Computed values

compound  symmetry  system  functional  remark  formation energy E_f [eV]
ZnSb2O6  P42/mnm  neutral O vacancy (site 2 of 2), 36-atom cell, from the pure elements  WC  doubtful: it includes the strain energy of another functional's geometry  2.93
MoSeTe  No. 187  neutral Se on the Mo site (SeMo) (next to 6 Se), 24-atom cell, chemical potentials of the pure elements  LDA  doubtful: it includes the strain energy of another functional's geometry  4.10
Pt5ZnP  P4/mmm  neutral Pt interstitial, 28-atom cell, from the pure elements  PET-MAD-S 1.6 (machine-learned potential)  -  3.59
HfSnO4  No. 216  neutral Hf vacancy (VHf), 24-atom cell, chemical potentials of the pure elements  MACE-MPA-0 (machine-learned potential)  -  17.19
ZrN  No. 139  neutral H in an interstitial position (H(i)), -3% biaxial (001) strain, 32-atom supercell, Zr-rich conditions  SevenNet-0 (machine-learned potential)  -  0.56
MoGeSi  No. 107  neutral Ge on the Mo site (GeMo), 27-atom cell, chemical potentials of the pure elements  optB88-vdW  doubtful: it includes the strain energy of another functional's geometry  4.69
ordered In0.75Ga0.25N  No. 215  neutral In on the Ga site (InGa), 32-atom cell, chemical potentials of the pure elements  GGA-PBEsol  -  1.06
In4AlGaAs6  No. 8  neutral In vacancy (VIn) (site 2 of 2), 36-atom cell, chemical potentials of the pure elements  GGA-PBEsol  -  3.34
Sc2InGaO6  R3  neutral O interstitial, 40-atom cell, from the pure elements  MACE-MPA-0+D3(BJ) (machine-learned potential)  -  1.44
ordered In0.25Ga0.25Al0.5Sb  No. 6  neutral Sb on the Ga site (SbGa), 32-atom cell, chemical potentials of the pure elements  PET-OMat-S+D3(BJ) (machine-learned potential)  -  1.42
ordered Zr0.75Ti0.25O2  No. 121  neutral interstitial Ti (Ti(i)), 24-atom cell, chemical potentials of the pure elements  SevenNet-l3i5 (machine-learned potential)  -  1.27
Si5C3Ge2  Cm  neutral C vacancy (site 3 of 3), 30-atom cell, from the pure elements  PBE+D3(BJ)  doubtful: it includes the strain energy of another functional's geometry  -1.42